Computed values

Calculations on Ti2TaAl3 [Cmmm] with PBEsol yield a K_0 of 135 GPa.
Calculations on NiAgCu₂ [#166] with PET-OMat-S (machine-learned potential) yield a K_0 of 136 GPa.